| Compound | Space group | Method | Calculated smallest direct gap [eV] | Hole mass (harmonic mean over directions) [m_e] |
|---|---|---|---|---|
| Cu2CaGeS2Te2 | Fmm2, orthorhombic | HISS | 2.457 | 0.565 |